Calculated properties

With r2SCAN-D4//ωB97X-D3(BJ), we obtain for the gas-phase dissociative ionization e⁻ + GeMe3(NEtMe) → GeMe3 + NEtMe⁺ (rearranged) + 2 e⁻ (remark: not checked against measurements) a thermochemical threshold energy at 0 K of 8.26 eV.
Calculations on the gas-phase dipolar dissociation e⁻ + Fe(O₂CH) → Fe⁺ + O₂CH⁻ + e⁻ with CCSD(T)//ωB97X-D3(BJ) (remark: not checked against measurements; a ground state's spin is unsure) yield a thermochemical threshold energy at 0 K of 8.24 eV.
Calculations on the gas-phase dissociative ionization e⁻ + Si(nPr)F2 → Si(nPr)F + F⁺ + 2 e⁻ with r2SCAN-D4//ωB97X-D3(BJ) (remark: not checked against measurements) yield a thermochemical threshold energy at 0 K of 23.00 eV.
Calculations on the gas-phase dissociative electron attachment e⁻ + HfMeCl → HfCl + CH3⁻ with r2SCAN-D4//ωB97X-D3(BJ) (remark: not checked against measurements) yield a thermochemical threshold energy at 0 K of 3.22 eV.
Calculations on the gas-phase dissociative electron attachment e⁻ + GaMeBr2 → GaBr2⁻ + CH3 with PBE0-D3(BJ)//ωB97X-D3(BJ) (remark: not checked against measurements) yield a thermochemical threshold energy at 0 K of -0.03 eV.
With ωB97M-V//ωB97X-D3(BJ), we obtain for the gas-phase dissociative electron attachment e⁻ + Ir(Me-amd)(cod) → Ir(cod)⁻ + Me-amd (Me-amd: N,N'-dimethylacetamidinato, cod: 1,5-cyclooctadiene) (remark: not checked against measurements) a thermochemical threshold energy at 0 K of 4.45 eV.
With B2GP-PLYP-D3(BJ)//ωB97X-D3(BJ), we obtain for the gas-phase dissociative electron attachment e⁻ + CoCl(CO) → CoCl⁻ + CO (remark: not checked against measurements) a thermochemical threshold energy at 0 K of 0.96 eV.
Calculations on the loss of I⁻ from CoI(CO) on gas-phase electron attachment to leave neutral Co(CO) with r2SCAN-D4//ωB97X-D3(BJ) (remark: not checked against measurements) yield a thermochemical threshold energy at 0 K of 0.46 eV.
With ωB97M-V//ωB97X-D3(BJ), we obtain for the gas-phase dissociative ionization e⁻ + MoO2Cl(OMe) → MoOCl(OMe)⁺ + O + 2 e⁻ (remark: not checked against measurements) a thermochemical threshold energy at 0 K of 14.34 eV.
Calculations on the gas-phase electron-impact dissociative ionization e + Se(OH)₂ → Se(OH)⁺ + OH + 2e with CCSD(T)//ωB97X-D3(BJ) (remark: not checked against measurements) yield a thermochemical threshold energy at 0 K of 12.04 eV.
With B2GP-PLYP-D3(BJ)//ωB97X-D3(BJ), we obtain for the gas-phase dissociative electron attachment e⁻ + MoCl4Br → MoCl3Br + Cl⁻ (remark: not checked against measurements) a thermochemical threshold energy at 0 K of -1.47 eV.
Calculations on dissociative electron capture by gaseous BH(OH₂) to form atomic hydrogen and B(OH₂)⁻ (a loose cluster of fragments) with PBE0-D3(BJ)//ωB97X-D3(BJ) (remark: not checked against measurements; a structure keeps a stray imaginary mode; the neutral has a lower form) yield a thermochemical threshold energy at 0 K of -2.01 eV.